DFT results

NiAs-type scandium monotelluride, -0.8% uniaxial strain along [11-20] by GGA-PBEsol => volume 24.5 Å³ per atom